Calculated properties

According to transition-state theory on ωB97M-V//r2SCAN+rVV10, the reaction C3H7Cl2OSi* + H2O → C3H8Cl2OSi + OH* at a full inhibitor layer of trichloro(propyl)silane (bound by Si(nPr)Cl3 + H* → SiC3H7Cl2* + HCl; 2.5 per nm²) on a-HfO₂ slab with 6.7 surface OH per nm² (supercell area 1.19 nm², p_gas = 10 Pa) (remark: r2SCAN+rVV10 missed its lab check on layers' densities and losses; one patch of a glass that a learned potential made; the loss may only thin the layer) has a log10 of the net turnover frequency in s⁻¹ at 150 °C, neglecting competing reactions of -5.3, a log10 of the net turnover frequency in s⁻¹ at 250 °C, neglecting competing reactions of -3.5, a log10 of the net turnover frequency in s⁻¹ at 350 °C, neglecting competing reactions of -2.9 and a log10 of the net turnover frequency in s⁻¹ at 450 °C, neglecting competing reactions of -2.4.

At the transition-state theory on ωB97M-V//r2SCAN+rVV10 level, the reaction hexyne → C6H10(CH3)* (in which the surface's Si-C bond parts, with what it took from the surface in brackets; hexyne = 3-hexyne) on methylated amorphous SiO2 (a model of SiOCH), with 2.8 Si-CH3 and 1.4 OH per nm² (1.45 nm² cell, gas at 10 Pa) (remark: r2SCAN+rVV10 missed its lab check on sticking probabilities; one patch of a glass that a learned potential made; the slab may have a lower form; with estimated vibrations) shows a log10 of the net turnover frequency in s⁻¹ at 150 °C, neglecting competing reactions of -36.2, a log10 of the net turnover frequency in s⁻¹ at 250 °C, neglecting competing reactions of -29.5, a log10 of the net turnover frequency in s⁻¹ at 350 °C, neglecting competing reactions of -24.9 and a log10 of the net turnover frequency in s⁻¹ at 450 °C, neglecting competing reactions of -21.5.